Computed values

When HfTaC₂ [R3̄m] is calculated with r²SCAN, the majority-minus-minority spin polarisation of the current is 0.00 %, the lowest Drude plasma frequency in any crystal direction is 6.31 eV, the largest principal plasma frequency is 6.66 eV, the resistivity–mean free path product is 10.2 10⁻¹⁶ Ω m², the ρλ along the best axis is 9.5 10⁻¹⁶ Ω m² and the highest ρλ among the transport axes is 10.6 10⁻¹⁶ Ω m².
When NbMo [Pm3̄m] is calculated with r²SCAN, the majority-minus-minority spin polarisation of the current is 0.00 %, the lowest Drude plasma frequency in any crystal direction is 8.41 eV, the largest principal plasma frequency is 8.41 eV, the resistivity–mean free path product is 6.5 10⁻¹⁶ Ω m², the ρλ along the best axis is 6.5 10⁻¹⁶ Ω m² and the highest ρλ among the transport axes is 6.5 10⁻¹⁶ Ω m².
When Li2Pt2Sn [P-1] is calculated with r2SCAN+rVV10, the majority-minus-minority spin polarisation of the current is 0.00 %, the square root of the Fermi-surface average of v_F² is 6.33 10⁵ m/s, the lowest Drude plasma frequency in any crystal direction is 2.83 eV, the resistivity–mean free path product is 20.5 10⁻¹⁶ Ω m², the ρλ along the best axis is 15.7 10⁻¹⁶ Ω m² and the highest ρλ among the transport axes is 35.9 10⁻¹⁶ Ω m².
When Ba₃Ga₃Si [Imm2] is calculated with r²SCAN, the majority-minus-minority spin polarisation of the current is 24 %, the lowest Drude plasma frequency in any crystal direction is 0.67 eV, the largest principal plasma frequency is 2.05 eV, the resistivity–mean free path product is 58.4 10⁻¹⁶ Ω m², the ρλ along the best axis is 34.6 10⁻¹⁶ Ω m² and the highest ρλ among the transport axes is 253.7 10⁻¹⁶ Ω m².